DFT results

In2Al3P4Sb in R3m by DSH -> theoretical Eg^dir 1.338 eV
CsIF in I4/mmm, on the lattice of CsBrF by DD-r2SCANH -> theoretical Eg^dir 4.770 eV
Al₃As₂Sb in P6₃mc by HSE06 hybrid DFT -> theoretical Eg^dir 1.415 eV
SrCaZnAs2 in Cmc21, +1.6% biaxial strain in the (100) plane by DD-r2SCANH -> theoretical Eg^dir 1.538 eV